CuPt3Ca3 (space group Cmcm, No. 63), neutral V_Cu defect, 42-atom cell, from the pure elements
functional: GAM
remark: doubtful: it includes the strain energy of another functional's geometry
ΔE_f: 0.4 eV

Mo2SSe2Te, Cl_S defect in a sheet, 1 in 6
functional: r2SCAN+D3(BJ)-ATM
remark: doubtful
ΔE_sub: 1.2 eV

(0 1 0)-oriented CoLaC2 surface (space group Cc, No. 9), 8.1 Å film
functional: AM05
CBM depth below vacuum: 2.5 eV

MoNb2Ti (space group F-43m, No. 216)
functional: PET-OMat-S (machine-learned potential)
enthalpy of formation: 0.0 eV per atom

Ga2Pd4ScMg (space group P4/mmm, No. 123), Cu_Pd defect, 1 in 16
functional: PBEsol
electronic density of states near the Fermi level (within about 0.4 eV): 0.446 states/eV per atom

3R-CuLaO2, Cd_Cu defect, 25% Cd
functional: r2SCAN
net μ_spin per cell: 1 μB
largest local spin magnetic moment μ_spin: 0.144 μB

ZrCd (space group P4/nmm), (110) surface, 4.3 Å film
functional: HISS
electronic density of states near the Fermi level (within about 0.2 eV): 0.949 states/eV per atom

Ti2AlO (space group P63/mmc), neutral Ti vacancy, 32-atom cell, from the pure elements
functional: SCAN+rVV10
remark: doubtful: it includes the strain energy of another functional's geometry
ΔE_f: 2.2 eV

(1 0 0)-oriented ordered CdS0.4Se0.6 surface (space group I-4m2, No. 119), 8.5 Å film
functional: HSEsol
CBM depth below vacuum: 4.1 eV

ordered Hg0.25Zn0.75Te (space group P1, No. 1), Se_Te defect (site 4 of 4), 1 in 16
functional: PBEsol0
calculated width of the largest electronic gap close to E_F: 2.028 eV
calculated HOMO-LUMO gap: 2.028 eV

Sc2RuZn2 (space group I4/mmm)
functional: r2SCAN
enthalpy of formation: -0.5 eV per atom

VHfS2Se2 (space group Pm, No. 6), two-dimensional (2D) nanosheet, 1 layer
functional: r2SCAN
net magnetic moment μ: 0.2 Bohr magnetons per atom

(1 0 0)-oriented SnInRh2 surface (space group I4/mmm, No. 139), 4.4 Å film
functional: HSE06
remark: doubtful: it includes the strain energy of another functional's geometry
surface energy per unit area: 1.2 J/m^2

(11-20)-oriented AuMgP surface (space group P3m1, No. 156), 4.1 Å film
functional: PBEsol
average nearest-neighbour interatomic distance: 2.416 angstrom
film thickness (nucleus to nucleus): 3.658 angstrom
minimum interatomic distance: 2.359 angstrom

Ta5W4Cu (space group P4/mmm), (110) surface, 9.1 Å film
functional: PBEsol
calculated VBM–CBM gap: 0.0 eV

(1 0 1)-oriented ordered Sr2.5Ca0.5Zn2 surface (space group P4/mmm, No. 123), 11.3 Å film
functional: PBEsol
surface energy per unit area: 0.7 J/m^2